Computed values

r2SCAN predicts that tetragonal NbAlMo6 (space group P4/mmm, no. 123) (+4.5% equibiaxial strain in (001), other strain components zero) has an average DOS within approximately ±0.2 eV of the Fermi level of 0.972 states/eV per atom, an energy difference ΔE with respect to the unstrained lattice of 92.60 meV/atom and an average in-plane stress (tensile positive) of 19.25 GPa.
PBEsol gives monoclinic Ni3Sb4 (space group C2/m, no. 12) an average DOS within approximately ±0.2 eV of the Fermi level of 0.482 states/eV per atom.
r²SCAN+rVV10 predicts that Sc2Se (space group P-3m1) has an average DOS within approximately ±0.2 eV of the Fermi level of 0.932 states/eV per atom.
WC predicts that trigonal Sc2TiN3 (space group P-3m1, no. 164) (lattice parameters set to Sc2HfN3 values) has an average DOS within approximately ±0.2 eV of the Fermi level of 0.260 states/eV per atom.